interstitial Co in densified vitreous SiO2, net charge -1, mean of per-cell minimum-energy sites by DFT (r2SCAN) (remark: this method missed its lab check; the glass is a bond-switching model) → separation of the cobalt atom from its closest neighbor 1.90 Å